First-principles data

| compound | space group | system | theory | adsorption energy of OH by RPBE [eV] | adsorption energy of OOH by RPBE [eV] | adsorption energy of OH less that of OOH by RPBE [eV] |
|---|---|---|---|---|---|---|
| Pd3Ge2 | Cmcm | (130) surface | RPBE | 0.29 | 3.65 | -3.356 |